{"compound": "(101̄0) face of GaN whose topmost Ga atoms each carry one NH₂ and whose topmost N atoms each carry one H", "system": "gain peak (mostly the N-H stretch of weakly hydrogen-bonded NH bonded to three Ga) in the infrared difference spectrum (after less before, reacting groups only, field normal to the surface, 20 cm-1 line width) of the step N-H* + HfCl4 → N-HfCl3* + HCl, 1.0 nm² cell", "method": "r²SCAN+rVV10", "remark": "not checked against measurements; the product may have lower forms", "increase in IIR per cell, reported as one line of the same peak amplitude [km/mol]": 29}
{"compound": "gaseous YCl3", "system": "name: yttrium trichloride", "method": "G0W0@ωB97X-D3(BJ)//ωB97X-D3(BJ)", "remark": "not checked against measurements", "binding energy of the occupied level numbered 1 from the HOMO, degenerate sets counted once [eV]": 11.7, "binding energy of the occupied level numbered 2 from the HOMO, degenerate sets counted once [eV]": 12.0, "binding energy of the occupied level numbered 3 from the HOMO, degenerate sets counted once [eV]": 12.6, "binding energy of the occupied level numbered 4 from the HOMO, degenerate sets counted once [eV]": 13.1, "binding energy of the occupied level numbered 5 from the HOMO, degenerate sets counted once [eV]": 24.1, "binding energy of the occupied level numbered 6 from the HOMO, degenerate sets counted once [eV]": 24.3}
{"compound": "α-cristobalite SiO₂(101) surface with 4.9 single silanol groups per nm²", "system": "C atom (in a molecule with no bond to the surface; bonded to 3 H and C) of intact adsorbed (1,3-cyclohexadiene)(methylcyclopentadienyl)iridium, coverage 0.61 per nm²", "method": "PBEsol ΔSCF on r²SCAN+rVV10 geometries", "remark": "not checked against measurements", "core-level C 1s binding-energy shift (relative to C bonded to 3 H and C in gaseous Ir(MeCp)(chd)) [eV]": -0.32}
{"compound": "4H-SiC", "space_group": "P63mc", "system": "Mg on Si's site next to O on C's site, 4H polytype, charge -1, spin 1/2, on the hexagonal site of C and the quasi-cubic site of Si, about Cs symmetry, nucleus: Si with 4 C at 1.88 to 1.90 Å, 2.72 Å from the atom with the most spin, mean of 2 alike", "method": "DD-PBE0 on HSE06 geometries", "atomic spin population (Voronoi partitioning) [electrons]": 0.055}
{"compound": "amorphous oxide with a metal composition of In:Ga:Zn = 2:1:2", "system": "Ga atom (bonded to 4 O; 3.56 Å from the defect) at interstitial H (charge +1; as a hydroxyl; nearest metals Zn at 2.4 Å, In at 2.7 Å, In at 2.7 Å, In at 2.8 Å and Zn at 2.9 Å)", "method": "LAK on r²SCAN geometries", "remark": "such values missed their lab check; a learned potential made the glass", "⁷¹Ga NMR quadrupolar coupling parameter C_Q [MHz]": 12.6}
{"compound": "Mg at the Σ11 (113) symmetric tilt boundary about [11̄0] in fcc Al", "system": "substituting for Al, 2.52 solute atoms per nm²", "method": "r²SCAN + Landauer transport", "remark": "this method missed its lab check on pure metals' clean boundaries; may not be converged", "solute-induced increase in specific grain boundary resistance [fΩ m²]": 0.040, "resistance-area product [fΩ m²]": 0.387, "mean probability of electron backscattering at the interface [%]": 35.7, "Landauer conductance divided by cross-sectional area [×10¹⁵ S/m²]": 0.9242}
{"compound": "bare (110) surface of GaP", "system": "etch step *PH2 + *PH → *P + PH3(g) (PH3 forming from PH2 and a neighbouring PH; once the site has reacted with 3 HCl), 1.25 nm² cell", "method": "HSE06-D3(BJ)//r²SCAN+rVV10", "remark": "not checked against measurements; a better way to the gas may need less; the product's form varies between like surfaces", "E_des of the gaseous product [eV]": 1.20}
{"compound": "zinc-blende GaAs", "space_group": "F-43m", "system": "Ga on As's site next to O on As's site, in its lowest form at each charge", "method": "hybrid DFT (HSE06)", "minimum principal component of the elastic dipole tensor, charge state -1, Fermi level at the valence band maximum (positive for expansion) [eV]": -8.9, "elastic dipole P_mid (intermediate eigenvalue, positive for outward expansion of the crystal), charge -1, EF = VBM [eV]": -7.6, "P_max(q = -1, EF = E_VBM), largest eigenvalue of the elastic dipole tensor (positive = expansion) [eV]": 1.9}
{"compound": "an extra Cl atom in amorphous Ti42C17N41", "system": "in one cell, at the most stable site, with nearby atoms Ti 2.58, Ti 2.86, Ti 2.87, N 2.95, Ti 3.05, Ti 3.17 Å away", "method": "DFT (r2SCAN)", "remark": "a most stable site has a host atom moved to another place, and a lower one may have been missed; a learned potential made the glass", "lowest of the three local vibrational mode (LVM) frequencies of Cl in the frozen host [cm^-1]": 135, "vibrational wavenumber of Cl in the frozen host (intermediate of three modes) [cm^-1]": 156, "vibrational frequency ν_max of Cl (highest of 3 modes, fixed host) [cm^-1]": 226}
{"compound": "the aqueous cleavage of the Si-O bond of Si(OH)F2-OSiH3 (a cluster model of SiO2) by H3PO4", "system": "2 further explicit waters, etchant at 1 mol/L, associative path", "method": "ωB97M-V/SMD//B3LYP-D4", "remark": "this method missed its lab check", "ΔE‡_elec(gas) contribution to ΔG‡ (25 °C) [kJ/mol]": -83.6, "implicit-solvent correction to the activation free energy at 25 °C [kJ/mol]": 67.2, "vibrational zero-point term in the activation Gibbs energy at T = 25 °C [kJ/mol]": 8.1, "thermal enthalpy correction to ΔG‡ (excluding ZPE) at 25 °C [kJ/mol]": -0.9, "entropic contribution (−TΔS‡) to the Gibbs free energy of activation at 25 °C [kJ/mol]": 56.0}
{"compound": "Si₃Ge in the P-4m2 structure with 1.04% substitution of Si by P (dopant density 3.8×10²⁰ cm⁻³)", "system": "ordered alloy, periodic array of neutral dopants, site beside 4 Si, at the undoped r2SCAN lattice, site symmetry -42m, no spin-orbit coupling", "method": "LAK on r²SCAN geometries", "remark": "the same calculation in HSE06 missed its lab check; another form is close in energy, and other methods may prefer it", "Drude effective mass in the c direction of the dopant-free host with the same number of electrons in rigid bands [m0]": 0.368, "rigid-band optical mass m*_opt perpendicular to c of the undoped crystal at matched electron density [m0]": 0.487}
{"compound": "cubic diamond (C)", "system": "silver at a substitutional site, charge +2, spin 1/2, about C3v symmetry, nucleus: C with 4 C at 1.52 to 1.54 Å, 3.64 Å from the atom with the most spin, mean of 3 alike", "method": "PBEsol on HSE06 geometries", "isotropic ¹³C hyperfine coupling constant [MHz]": 8.10, "¹³C anisotropic hyperfine parameter b (A∥ = a + 2b) [MHz]": 1.70, "atomic spin population (Voronoi partitioning) [electrons]": 0.011}
{"compound": "amorphous oxide with a metal composition of In:Ga:Zn = 4:1:1", "system": "O atom (bonded to 2 In and 1 Zn; 2.99 Å from the defect) at an O vacancy with one H 4.0 Å away (charge -1; as H on metal; the missing O was bonded to 4 In; the metals nearest to the vacant site are In at 1.7 Å, In at 1.9 Å, In at 2.0 Å, Zn at 3.7 Å and Ga at 3.8 Å)", "method": "DFT (r2SCAN)", "remark": "such values missed their lab check; a learned potential made the glass; metals trap two of the electrons, and in HSE06 such forms are almost never as stable as charge +1", "C_Q(¹⁷O) [MHz]": 5.61, "quadrupole asymmetry parameter η": 0.30}
{"compound": "InGaZnO₄ (amorphous, low density, 5.24 g/cm³)", "system": "O atom (bonded to 1 In and 2 Ga; 3.05 Å from the defect) at an O vacancy with one H 2.5 Å away (charge -1; as H on metal; the missing O was bonded to 2 In and 2 Zn; the metals nearest to the vacant site are In at 1.7 Å, Zn at 1.8 Å, In at 2.1 Å, Zn at 2.3 Å and Ga at 3.4 Å)", "method": "DFT (r2SCAN)", "remark": "not checked against measurements; a learned potential made the glass; it may ionize in a larger cell; metals trap two of the electrons, and in HSE06 such forms are almost never as stable as charge +1; without the cell's charged background, about 0.2 eV higher per unit of positive charge; with the core hole its sign may differ", "O 1s binding energy shift in the initial-state approximation, relative to the O mean in the pristine film [eV]": -0.17, "initial-state O 1s core-level shift (CLS) from the same atom's binding energy in the pristine structure [eV]": -0.19}
{"compound": "Ru-site Ga in amorphous Ru₄₆W₂₈N₂₆", "system": "mean over sites", "method": "RPBE on r²SCAN geometries", "remark": "not checked against measurements; a learned potential made the glass; only 1 site gave a value; sites were chosen for an easy hop of the host's atom", "energy barrier for hopping into an adjacent Ru vacancy [eV]": 0.14, "Ea(vacancy hop) − Ea(Ru self-hop), from barrier difference minus vacancy binding [eV]": -0.58}
{"compound": "GaSb", "system": "silver interstitial defect, in the growth that favours it most, with chemical potentials relative to the elements of 0 eV for Ag", "method": "r²SCAN+rVV10 with HSE06 band edges + a hydrogenic model with r²SCAN's band mass", "remark": "an unsure finite-size correction; a lower state may be missing; not checked against measurements", "formation energy in the 0 charge state with the Fermi level at the valence band maximum [eV]": 1.91}